* tetragonal BaCo$_{2}$S$_{2}$ (space group No. 139), double counting: fixed, kelvin: 600: PBEsol+DMFT at 600 K with a fixed double counting, paramagnetic energy gap from paramagnetic DMFT 0.0 eV, correlation-induced mass enhancement calculated with DMFT 4.1, DMFT electronic specific heat coefficient per formula unit 93.0 mJ/(mol K²), largest long-lived local moment along one axis in paramagnetic DMFT 1.4 μ_B, largest DMFT instantaneous on-site magnetic moment (z component) 1.79 μ_B
* orthorhombic Mn$_{3}$Os (space group No. 71), double counting: fixed, kelvin: 600: PBEsol+DMFT at 600 K with a fixed double counting, paramagnetic energy gap from paramagnetic DMFT 0.0 eV, largest long-lived local moment along one axis in paramagnetic DMFT 3.2 μ_B, largest DMFT instantaneous on-site magnetic moment (z component) 3.45 μ_B
* full-Heusler Co$_{2}$MnSb, double counting: fixed, kelvin: 600: PBEsol+DMFT at 600 K with a fixed double counting, paramagnetic energy gap from paramagnetic DMFT 0.0 eV, largest long-lived local moment along one axis in paramagnetic DMFT 3.6 μ_B, largest DMFT instantaneous on-site magnetic moment (z component) 3.74 μ_B
* hexagonal Ba$_{3}$MnN$_{3}$ (space group No. 176), double counting: fixed, kelvin: 600: PBEsol+DMFT at 600 K with a fixed double counting, paramagnetic energy gap from paramagnetic DMFT 0.0 eV, correlation-induced mass enhancement calculated with DMFT 2.3, DMFT electronic specific heat coefficient per formula unit 27.2 mJ/(mol K²), largest long-lived local moment along one axis in paramagnetic DMFT 1.2 μ_B, largest DMFT instantaneous on-site magnetic moment (z component) 2.05 μ_B
* Fe4BeP (space group I422), double counting: fixed, kelvin: 600: PBEsol+DMFT at 600 K with a fixed double counting, paramagnetic energy gap from paramagnetic DMFT 0.0 eV, correlation-induced mass enhancement calculated with DMFT 2.7, DMFT electronic specific heat coefficient per formula unit 117.4 mJ/(mol K²), largest long-lived local moment along one axis in paramagnetic DMFT 1.2 μ_B, largest DMFT instantaneous on-site magnetic moment (z component) 2.07 μ_B
* inverse spinel Mn2FeO4 (space group Imma), double counting: following, kelvin: 600: PBEsol+DMFT at 600 K, paramagnetic energy gap from paramagnetic DMFT 2.0 eV, largest long-lived local moment along one axis in paramagnetic DMFT 4.8 μ_B, largest DMFT instantaneous on-site magnetic moment (z component) 4.80 μ_B
* trigonal Ti$_{4}$Mn$_{6}$NiSi (space group No. 164), double counting: fixed, kelvin: 600: PBEsol+DMFT at 600 K with a fixed double counting, paramagnetic energy gap from paramagnetic DMFT 0.0 eV, correlation-induced mass enhancement calculated with DMFT 2.2, DMFT electronic specific heat coefficient per formula unit 57.3 mJ/(mol K²), largest long-lived local moment along one axis in paramagnetic DMFT 1.4 μ_B, largest DMFT instantaneous on-site magnetic moment (z component) 2.47 μ_B
* orthorhombic LuMnB$_{2}$ (space group No. 62), double counting: fixed, kelvin: 600: PBEsol+DMFT at 600 K with a fixed double counting, paramagnetic energy gap from paramagnetic DMFT 0.0 eV, correlation-induced mass enhancement calculated with DMFT 2.0, DMFT electronic specific heat coefficient per formula unit 6.4 mJ/(mol K²), largest long-lived local moment along one axis in paramagnetic DMFT 1.0 μ_B, largest DMFT instantaneous on-site magnetic moment (z component) 2.25 μ_B
* triclinic NiCo$_{2}$FeSe$_{8}$ (space group No. 2), double counting: fixed, kelvin: 600: PBEsol+DMFT at 600 K with a fixed double counting, paramagnetic energy gap from paramagnetic DMFT 0.0 eV, correlation-induced mass enhancement calculated with DMFT 2.1, DMFT electronic specific heat coefficient per formula unit 49.7 mJ/(mol K²), largest long-lived local moment along one axis in paramagnetic DMFT 0.7 μ_B, largest DMFT instantaneous on-site magnetic moment (z component) 1.63 μ_B
* hexagonal titanium monotelluride (space group No. 194), double counting: fixed, kelvin: 600: PBEsol+DMFT at 600 K with a fixed double counting, paramagnetic energy gap from paramagnetic DMFT 0.0 eV, correlation-induced mass enhancement calculated with DMFT 2.2, DMFT electronic specific heat coefficient per formula unit 14.7 mJ/(mol K²), largest long-lived local moment along one axis in paramagnetic DMFT 0.9 μ_B, largest DMFT instantaneous on-site magnetic moment (z component) 1.89 μ_B
* hexagonal Co$_{2}$IrPd$_{2}$ (space group No. 194), double counting: fixed, kelvin: 600: PBEsol+DMFT at 600 K with a fixed double counting, paramagnetic energy gap from paramagnetic DMFT 0.0 eV, correlation-induced mass enhancement calculated with DMFT 2.3, DMFT electronic specific heat coefficient per formula unit 56.8 mJ/(mol K²), largest long-lived local moment along one axis in paramagnetic DMFT 1.1 μ_B, largest DMFT instantaneous on-site magnetic moment (z component) 1.77 μ_B
* tetragonal NbVCo$_{4}$Zn$_{2}$ (space group No. 123), double counting: fixed, kelvin: 600: PBEsol+DMFT at 600 K with a fixed double counting, paramagnetic energy gap from paramagnetic DMFT 0.0 eV, correlation-induced mass enhancement calculated with DMFT 1.6, DMFT electronic specific heat coefficient per formula unit 35.0 mJ/(mol K²), largest long-lived local moment along one axis in paramagnetic DMFT 0.4 μ_B, largest DMFT instantaneous on-site magnetic moment (z component) 1.86 μ_B